DFT results

Compound & Case & Theory & Remark & Nearest-neighbor La-Te distance (charge state 0) [Å] & Δr(La) from the lattice site, q = 0 [Å] & Nearest-neighbor La-Te distance (charge state -1) [Å] & Δr(La) from the lattice site, q = -1 [Å] \\
\hline
hexagonal MoTe₂ & La substituting for Mo & r2SCAN+rVV10 & this charge state isn't settled & 3.01 & 0.04 & 3.01 & 0.03 \\